Task: estimate the RPBE result for Ru substituting for Al at the Σ3 (112)[1-10] symmetric tilt grain boundary in CsCl-type NiAl (1.24 solute atoms per nm²) (remark: not checked against measurements; a lower, rearranged form isn't counted).
Answer: segregation energy from the same sort of site in bulk NiAl (negative if bound) at the most stable site -0.48 eV